1. CdZn2Se2Te (space group P3m1, No. 156), in the MgZn2Se2Te lattice: HSE06 calculated minimum vertical band gap 0.810 eV, orientationally averaged effective hole mass (harmonic average) 0.344 m₀
2. SrB2O3F2 (space group P31m, No. 157): LDA (VWN) calculated minimum vertical band gap 7.310 eV
3. Pb2CdBeS4 (space group P3m1), on the lattice of Pb2CdBeSe4: PBEsol calculated minimum vertical band gap 1.039 eV
4. C7H6Cl4N2O2 (space group Cc, No. 9): DSH calculated minimum vertical band gap 5.742 eV